According to DFT (LDA), europium-doped HfO$_{2}$ in the polar Pca2_1 phase, Eu on 6.25% of cation sites with compensating V_O on 1.56% of O sites (zero stress, single Hf$_{30}$Eu$_{2}$O$_{63}$ SQS, single domain, axis 1 ∥ long axis, axis 3 ∥ P (fluorite reference)) (remark: not checked against measurements) has a piezoelectric constant e33 of -1.50 C/m², a piezoelectric constant e31 of -1.10 C/m², a piezoelectric constant e32 of -1.38 C/m², a piezoelectric constant e15 of -0.12 C/m² and a piezoelectric constant e24 of 0.68 C/m².
According to ωB97M-V//ωB97X-D3(BJ), the dissociative (e,2e) reaction of gas-phase NHCl$_{2}$ leading to neutral NCl$_{2}$ and the H⁺ ion (remark: not checked against measurements) has a thermochemical threshold energy at 0 K of 16.83 eV.